DFT results

crystal, symmetry, system, functional, remark, theoretical band-gap energy [eV], experimental value
B2 NiMn, "Pm-3m, no. 221", "uniaxially strained by +1.6% along [110], zero transverse strain", DFT-r2SCAN, -, 0.00, "unstrained NiMn (L1_0, P4/mmm): band gap = 0 eV (a metal, no gap)"
KNa4CuO2Se, P4/mmm, -1.5% uniaxial strain along [001], DFT-HSE06, -, 2.86, -
ordered In0.25Ga0.75Sb0.25As0.75, "Amm2, no. 38", at a pressure of 1 GPa, DFT-HSE06, -, 0.76, -
Lu2TaNbSe8, C2, -, DFT-r2SCAN, doubtful: the gap is so narrow that the bands may be crossed or inverted, 0.13, -
TiW2TaSi4, "Pmm2, no. 25", -, DFT-PBEsol, -, 0.00, -
Sc5C, R-3m, -, DFT-r2SCAN, -, 0.00, -
ZrGeO4 (zirconium orthogermanate), "I-4m2, no. 119", -, SCAN0, -, 5.80, -
BaTiMnBi2O, Pmmm, -, PBEsol+DMFT, -, 0.00, -